Within DFT (PBEsol), substitutional Al at the Σ5(210)[001] symmetric tilt grain boundary in fcc Cu (one Al per 0.14 nm² of grain boundary, 0 K tensile test along the boundary normal without Poisson contraction, 30-site bicrystal, smallest width 3.6 Å, boundary separation 12 Å, strain referenced to the pristine bicrystal length, tensile positive) (remark: not fully relaxed) is found to have a normal component of stress at 25.5% extension of 14.1 GPa and a normal component of stress at 27% extension of 14.1 GPa.